W2CTa [R-3m] by SCAN => computed VBM–CBM gap 0.00 eV